{"compound": "tetragonal Ba₂YCr₃O₈", "space_group": "P4/mmm", "method": "r2SCAN+U", "formation enthalpy [eV atom⁻¹]": -2.80}
{"compound": "tetragonal VMn₄Ni₁₅", "space_group": "P4/mmm", "method": "DFT-r2SCAN", "magnetic moment [Bohr magnetons per atom]": 1.10}
{"compound": "Rb2RuCl5F", "space_group": "I4mm", "method": "r2SCAN+rVV10", "energy offset ΔE to the next same-spin valence band [eV]": 0.56}
{"compound": "C9H11ClFNPd", "space_group": "P-1", "method": "r2SCAN+rVV10", "per-atom electron population of the occupied N(2p) states": 3.1, "nitrogen 2p band centre (filled states only, valence band top at zero) [eV]": -5.41, "per-atom electron population of the occupied H(1s) states": 0.7, "hydrogen 1s band centre (filled states only, valence band top at zero) [eV]": -5.76, "per-atom electron population of the occupied Pd(4d) states": 8.9, "palladium 4d band centre (filled states only, valence band top at zero) [eV]": -1.47}
{"compound": "monoclinic TlAgCd₂Cl₈", "space_group": "P2/m", "method": "r2SCAN with spin–orbit coupling", "valence-band spin splitting [meV]": 0.00, "spin-splitting parameter α of the valence band [eV Å]": 0.00, "SOC-induced conduction-band spin splitting [meV]": 0.00, "conduction band spin splitting parameter αc [eV Å]": 0.00}
{"compound": "tetragonal ScAu₅Zn₄", "space_group": "P4/mmm", "method": "DFT-r2SCAN", "N(EF) with SOC [per eV per atom]": 0.30}
{"compound": "tetragonal TiPtGa₂", "space_group": "P4/mmm", "method": "DFT-r2SCAN", "density of states at the Fermi energy [per eV per atom]": 0.47}
{"compound": "monoclinic Rb₃Bi₂NpSe₆", "space_group": "C2/m", "method": "r2SCAN+rVV10", "electron effective mass [m₀]": 0.67}
{"compound": "Tl2Ag2US4", "space_group": "C2/m", "method": "r2SCAN shifted to the HSE06 gap", "n(589 nm) at 5° from the a axis": 2.76, "refractive index at 589 nm nearly normal to the ab plane": 2.96, "index of refraction for b-polarized light (589 nm)": 2.98}
{"compound": "Cs2CoPd3F12", "space_group": "P-1", "method": "DFT-HSE06", "calculated direct band gap [eV]": 2.03}
{"compound": "CuAu7Ga2Sb2", "space_group": "I4/mmm", "method": "DFT-r2SCAN", "Re(ε) at 633 nm": -19, "imaginary dielectric function ε2(633 nm)": 17}
{"compound": "Nb8In", "space_group": "I4/mmm", "method": "DFT-r2SCAN", "reflectance at 450 nm [%]": 53, "reflectance at 550 nm [%]": 60, "reflectance at 633 nm [%]": 64, "reflectance at 650 nm [%]": 65}
{"compound": "monoclinic RbRe₂O₂F₉", "space_group": "P2/c", "method": "r2SCAN+rVV10", "formation enthalpy [eV atom⁻¹]": -2.50}
{"compound": "Ca3Ru2Ga9", "space_group": "Immm", "system": "99Ru Mössbauer spectrum", "method": "DFT-r2SCAN", "Ru Mössbauer isomer shift with respect to ruthenium metal [mm/s]": -0.58, "e²qQ for Ru [mm/s]": 0.30, "electric field gradient Vzz at Ru [×10²¹ V/m²]": 3.91, "EFG asymmetry parameter η at the Ru site": 0.99}
{"compound": "monoclinic Na₂UHfSe₄", "space_group": "P2/m", "method": "DFT-r2SCAN", "N(EF) with SOC [per eV per atom]": 0.41}
{"compound": "Cs2RhBr2F4", "space_group": "I4/mmm", "method": "r2SCAN+rVV10", "in-plane (ab) hole effective mass [m₀]": 3.4, "mh* along c [m₀]": 1.6}